Calculated properties

compound; system; functional; remark; substrate work function before coating [eV]
pristine Cu(100); ordered monolayer of the thiol C18H38S (R-SH → RS* + ½ H2, R = octadecyl), 4.51 molecules per nm², 2 per cell; optB88-vdW on rev-vdW-DF2 geometries; "not checked against measurements; noisy by about 0.05 eV"; 4.83